Calculated properties

## Sc5TaN6 (C2/m), interstitial fluorine atom
GGA-PBEsol results
binding energy of a single interstitial F atom: 0.26 eV
effective volume of one added fluorine atom: 12.3 Å3
net spin moment change of the simulation cell after inserting one fluorine atom: 0.00 μ_B

## ScSi3 (Cmcm), interstitial fluorine atom
r2SCAN meta-GGA results
remark: with the framework broken
binding energy of a single interstitial F atom: 2.67 eV

## HfNbO4 (I41md), interstitial F
r2SCAN meta-GGA results
binding energy of a single interstitial F atom: 3.03 eV
effective volume of one added fluorine atom: -7.1 Å3
net spin moment change of the simulation cell after inserting one fluorine atom: 1 μ_B

## MoZn7 (Fm-3m), interstitial fluorine atom
r2SCAN meta-GGA results
remark: with one Zn atom pushed out of its site, with the framework broken
binding energy of a single interstitial F atom: 1.95 eV

## Zr5NbC5 (C2/m), interstitial fluorine atom
r2SCAN meta-GGA results
binding energy of a single interstitial F atom: 4.59 eV
effective volume of one added fluorine atom: 1.2 Å3
net spin moment change of the simulation cell after inserting one fluorine atom: 0.00 μ_B

## Y3IrO (Cmcm), interstitial fluorine atom
r2SCAN meta-GGA results
binding energy of a single interstitial F atom: 5.11 eV
effective volume of one added fluorine atom: 8.5 Å3
net spin moment change of the simulation cell after inserting one fluorine atom: 0.00 μ_B

## 3R delafossite YCuO2, interstitial fluorine atom
r2SCAN meta-GGA results
binding energy of a single interstitial F atom: 2.63 eV
effective volume of one added fluorine atom: -2.4 Å3
net spin moment change of the simulation cell after inserting one fluorine atom: 1 μ_B

## Cu7Ge (Fm-3m), interstitial fluorine atom
r2SCAN meta-GGA results
binding energy of a single interstitial F atom: 0.34 eV
effective volume of one added fluorine atom: 16.4 Å3
net spin moment change of the simulation cell after inserting one fluorine atom: 0.00 μ_B

## Pt3Ge2 (Pnma), interstitial fluorine atom
r2SCAN meta-GGA results
binding energy of a single interstitial F atom: 0.97 eV
effective volume of one added fluorine atom: 15.8 Å3
net spin moment change of the simulation cell after inserting one fluorine atom: 0.00 μ_B

## Hf2AuN (P6_3/mmc), interstitial fluorine atom
r2SCAN meta-GGA results
binding energy of a single interstitial F atom: 2.41 eV
effective volume of one added fluorine atom: 13.1 Å3
net spin moment change of the simulation cell after inserting one fluorine atom: 0.00 μ_B

## YTa2N4 (Cmcm), interstitial fluorine atom
r2SCAN meta-GGA results
binding energy of a single interstitial F atom: 0.67 eV
effective volume of one added fluorine atom: 11.0 Å3
net spin moment change of the simulation cell after inserting one fluorine atom: 0.00 μ_B

## Zr5N6 (C2/m), interstitial fluorine atom
r2SCAN meta-GGA results
binding energy of a single interstitial F atom: 1.94 eV
effective volume of one added fluorine atom: 10.5 Å3
net spin moment change of the simulation cell after inserting one fluorine atom: 0.00 μ_B

## MgHg2Cd2Te5 (I-4m2), interstitial fluorine atom
r2SCAN+rVV10 results
remark: may include the filling of a band
binding energy of a single interstitial F atom: 3.18 eV

## Ca2Hf7O16 (R-3), interstitial fluorine atom
r2SCAN meta-GGA results
remark: with the framework broken
binding energy of a single interstitial F atom: 0.95 eV

## BaNiGe (Pnma), interstitial F
r2SCAN meta-GGA results
binding energy of a single interstitial F atom: 4.54 eV
effective volume of one added fluorine atom: 13.4 Å3
net spin moment change of the simulation cell after inserting one fluorine atom: 0.00 μ_B

## SrGa4O7 (C2/c), interstitial fluorine atom
r2SCAN meta-GGA results
binding energy of a single interstitial F atom: 0.77 eV
effective volume of one added fluorine atom: -6.0 Å3
net spin moment change of the simulation cell after inserting one fluorine atom: 1 μ_B